Simulation summary

Calculations on the reaction PH2* → PH* + H* (decomposition of an adsorbed fragment; the group's H moves to a surface As atom that is three or more bonds from its site, and its P atom bonds to a surface Ga atom that is two bonds from its site) at a threefold atom at the trench's edge and the dimer atom that it bears (Ga-PH2 and As-H) on GaAs (001) (beta2(2x4) reconstruction, otherwise clean) (2.55 nm² surface cell) with RPBE//r2SCAN+rVV10 (remark: r2SCAN+rVV10 missed its lab check on barriers) yield an E_act of 1.08 eV and an activation energy for the back reaction of 0.19 eV. Calculations on the gas-phase dissociation WO2(OEt)2⁻ → WO(OEt)2⁻ + O with ωB97M-V//ωB97X-D3(BJ) (remark: not checked against measurements) yield a dissociation energy (T = 0 K) of 7.25 eV. Calculations on hcp Ru(0001) / 12.3 Si atoms nm⁻² / hcp Ru(0001) (bottom layer named first, in-plane close-packed directions parallel) with DFT (r2SCAN) (remark: an idealized interface; a lower structure may exist) yield an areal Bader charge density of the Si of 7.3 e/nm². With r2SCAN-D4//PBE0-D3(BJ), we obtain for the gas-phase reaction GeH3(OEt) → GeH3(OH) + C2H4 (remark: not checked against measurements) a one-step activation enthalpy at 298 K of 243.8 kJ mol⁻¹. With RPBE on r2SCAN geometries, we obtain for a PKA on the O sublattice of Al2O3 (corundum phase, site bonded to 4 aluminum atoms, 190-atom box at 0 K, one simulation with 32.6 eV transferred to the atom, knock-on in the [-0.57 1 -0.43 -0.25] direction, 48° from head-on with a bonded neighbor, initial line of flight missing the oxygen atom 4.5 Å ahead by 1.1 Å) (remark: not checked against measurements) a total formation energy of the relaxed residual defects of 11.08 eV. With r2SCAN with semicore states, we obtain for a Ga atom (bonded to 5 O at 1.87 to 2.10 Å) in amorphous InGaZnO4 (cooled at 270 K/ps) (defect-free, quenched sample 7) (remark: such values missed their lab check; a learned potential made the glass) a ⁷¹Ga quadrupole coupling C_Q (eQV_zz/h) of -13.6 MHz. Calculations on SiO* → O* + Si* on Mo(111) with RPBE//rev-vdW-DF2 yield an energy barrier for the surface reaction from the adsorbed initial state of 0.51 eV and a transition-state energy referenced to the vapour-phase reactant of -3.13 eV. Calculations on decomposition of adsorbed Co(CO)3 to adsorbed Co(CO)2 and adsorbed CO on Co/Si-terminated CoSi2(110) with rev-vdW-DF2 (remark: this method puts whole depositions too far uphill) yield a reaction energy relative to isolated adsorbed species, without coadsorbate interactions of -0.30 eV. With PBE0-D3(BJ)//ωB97X-D3(BJ), we obtain for the gas-phase dissociative electron attachment e⁻ + SbMe2(NHMe) → SbMe2 + NHMe⁻ (remark: not checked against measurements) a 0 K thermochemical limit for the reaction of 2.11 eV. Calculations on an isolated pair of neutral O and Mo atoms (lowest electronic state found, spin-unrestricted) with scalar-relativistic r2SCAN yield a net unpaired electron count at an internuclear distance of 1 Å of 2, a net unpaired electron count at an internuclear distance of 1.1 Å of 2, a net unpaired electron count at an internuclear distance of 1.2 Å of 2, a net unpaired electron count at an internuclear distance of 1.3 Å of 2, a net unpaired electron count at an internuclear distance of 1.4 Å of 2 and a net unpaired electron count at an internuclear distance of 1.5 Å of 4. Calculations on SiClI3 on the Si-terminated IrSi(011) surface (axes b < a < c) with r2SCAN+rVV10//rev-vdW-DF2 (remark: the same calculation in rev-vdW-DF2 missed its lab check; some starts fell apart, so it may be short-lived) yield an adsorption energy E_ads (negative = bound) of -0.95 eV and a formation energy w.r.t. HCl(g) + SiH4(g) + HI(g) + H2(g) of -3.81 eV. With B3LYP-D4/C-PCM, we obtain for the second transition state in the aqueous cleavage of the Ge-Ge bond of Ge(OH)3-GeH3 (a cluster model of germanium) by water (3 further explicit waters, in pure water, associative path; at this point: Ge-Ge breaks) a Ge-Ge bond distance (bond to the leaving group) of 3.517 Å and an imaginary frequency (absolute value) of 65 cm^-1. With transition-state theory on r2SCAN+rVV10, we obtain for one H2 molecule in Si4O5N2 in the amorphous state (bottleneck geometry for a single cell: centre to nearest atom of the empty glass 2.22 Å, ring composition 7 Si, 3 N and 4 O, shortest guest–glass separation H···O 2.25 Å) (remark: not checked against measurements; a learned potential made the glass; uncertain by an order of magnitude or more; a real film may be far more permeable) a base-10 logarithm of the gas permeability of that cell in mol/(m·s·Pa) at 25 °C in the dilute limit of -18.8, a base-10 logarithm of the gas permeability of that cell in mol/(m·s·Pa) at 200 °C in the dilute limit of -16.7, a base-10 logarithm of the gas permeability of that cell in mol/(m·s·Pa) at 400 °C in the dilute limit of -15.6 and a base-10 logarithm of the gas permeability of that cell in mol/(m·s·Pa) at 900 °C in the dilute limit of -14.4. With LAK on r2SCAN geometries, we obtain for an O atom (of a hydroxyl; neighbours In at 2.20 Å (which has 5 O), In at 2.25 Å (5 O); H at 0.972 Å; 0.97 Å from the defect) at an O vacancy holding two H (charge +2; as one H on metal and a hydroxyl; the missing O was bonded to 4 In; nearest metals In at 2.1 Å, In at 2.3 Å, In at 2.6 Å, In at 2.6 Å and In at 3.3 Å) in amorphous In-Ga-Zn-O (In:Ga:Zn = 4:2:3) (remark: such values missed their lab check; a learned potential made the glass) a C_Q (e²qQ/h) of ¹⁷O of -6.31 MHz and an asymmetry parameter η of the electric field gradient tensor of 0.47. Calculations on a surface Hf atom (bonded to 5 O, and to Cl of the adsorbate; 0.9 Å below the adsorbate-free surface's top heavy atom; one of 2 alike) beside the adsorbed product of the step HfCl3* → HfCl2* + Cl* (earlier: HfCl4 dissociates at its bond to Cl) on bare monoclinic HfO2(-111) (coverage 0.76 per nm²) with r2SCAN ΔSCF on r2SCAN+rVV10 geometries (remark: its lab check passed, but had no case like this; its calibration, in a metal, may not carry over; the product may have lower forms; less sure for a transition metal in a compound) yield a Hf 4f7/2 BE (vs. E_vac of the adsorbate-free surface, one-point calibration to experiment) of 21.68 eV. Calculations on a Si atom (in Cl2H2NSi; bonded to N and 2 Cl, and to O of the surface) of the adsorbed product of the step O-SiCl3* + NH3 → O-SiCl2(NH2)* + HCl (earlier: SiCl4 binds at O-H and loses Cl as HCl) on hydroxylated α-cristobalite SiO2(101) (single silanols, 4.9 OH/nm²) (0.61 nm⁻² coverage) with r2SCAN ΔSCF on r2SCAN+rVV10 geometries (remark: not checked against measurements; the product may have lower forms) yield a Si 2p3/2 CLS relative to Si coordinated to 4 Cl in an isolated SiCl4 molecule of -1.22 eV, an initial-state Si 2p3/2 chemical shift referenced to Si bonded to 4 Cl atoms in the free SiCl4 molecule of -0.88 eV and a final-state contribution to the Si 2p3/2 core-level shift relative to Si bonded to 4 Cl in gas-phase SiCl4 of -0.34 eV. With ωB97X-D3(BJ), we obtain for gaseous Sb(SiH3)3⁺ (doublet, cation of: tris(silyl)antimony) a center–ligand internuclear distance R(Sb–Si) of 2.539 Å and a ∠Si–Sb–Si of 116 degrees. Calculations on one additional Cu atom in an sp²-bonded amorphous BN network (total charge +1, sample mean over the set of cells) with RPA on r2SCAN's orbitals (remark: not checked against measurements; the glass is a bond-switching model; the guest binds to a flaw of the glass in some cells; may be too low, as a lower state was found; from 1 of 3 cells) yield a shift relative to r2SCAN in the migration barrier over 10 Å from the lowest site of 0.21 eV. Calculations on the reaction [C4H12NSi]* + Hf(NMe2)4 → NMe2* + [C4H12NSi]Hf(NMe2)3* (Hf(NMe2)4 = tetrakis(dimethylamido)hafnium) at a full inhibitor layer of bis(dimethylamino)dimethylsilane (bound by SiMe2(NMe2)2 → SiC4H12N* + C2H6N*; 1.1 per nm²) on TiN (100), bare (lateral cell area 1.78 nm², under 10 Pa of gas) with transition-state theory on optB88-vdW//r2SCAN+rVV10 (remark: not checked against measurements; a higher saddle may lie on the way; an unconfirmed saddle; other bonds change too; with estimated vibrations) yield an Arrhenius activation energy Ea with the adsorbed state as initial state, T = 250 °C of 2.56 eV, a log10 of the forward rate constant from the adsorbed state (s⁻¹) at 250 °C of -16.8, a decadic logarithm of the reverse reaction rate constant, k in s⁻¹, at 250 °C of 4.1 and a log10 of the one-way (forward) rate per site in s⁻¹ at 250 °C, with no reverse reaction of -23.3. Calculations on the gas-phase dissociative ionization e⁻ + SnCl(OEt) → SnCl⁺ + OEt + 2 e⁻ with ωB97M-V//ωB97X-D3(BJ) (remark: not checked against measurements; a structure keeps a stray imaginary mode) yield a 0 K thermochemical limit for the reaction of 10.53 eV. Calculations on BaPPt in P2_13 (cell and coordinates from the r²SCAN meta-GGA) with hybrid DFT (HSE06) yield a Sharvin conductance per unit area through the (001) plane of 0.121 ×10¹⁵ S/m², a Sharvin conductance per unit area through the (110) plane of 0.123 ×10¹⁵ S/m² and a Sharvin conductance per unit area through the (111) plane of 0.124 ×10¹⁵ S/m². Calculations on an In atom (bonded to 4 O and 1 H; to 6 O without the defect; 1.79 Å from the defect) at an O vacancy holding two H (charge +2; as one H on metal and a hydroxyl; the missing O was bonded to 1 In and 2 Ga; nearest metals In at 1.8 Å, Ga at 1.8 Å, Ga at 2.7 Å, Ga at 2.9 Å and Ga at 3.5 Å) in amorphous InGaO_x (In/Ga = 3/1) with LAK on r2SCAN geometries (remark: such values missed their lab check, which had only other elements; a learned potential made the glass) yield a ¹¹⁵In quadrupole coupling C_Q (eQV_zz/h) of 283 MHz. With r2SCAN+rVV10, we obtain for HfO2 in the tetragonal P42/nmc structure with Nb replacing 3.12% of the cations and N replacing 1.56% of the anions (fully relaxed Hf31NbO63N supercell, one special quasi-random structure) a Q_Bader(Nb), mean of 2.73 e, a Q_Bader(Hf), mean of 2.74 e, a Q_Bader(O), mean of -1.37 e and a Q_Bader(N), mean of -1.57 e. With BEEF-vdW on rescaled rev-vdW-DF2 geometries, we obtain for a single N_Si defect in the first atomic layer of Ni/Si-terminated NiSi(010) (lattice parameters b < a < c, N moves off the lattice site on relaxation) (remark: the same calculation in rev-vdW-DF2 missed its lab check on pure metals; a host atom moved far off its site; metastable, as a structure with a displaced host atom lies lower) a ΔE_sub (N from NH3(g) − 3/2 H2(g), Si to Si(s)) of 1.92 eV and a seg. energy (ref. like site at depth 5.0 Å, negative favors this site) of -1.77 eV.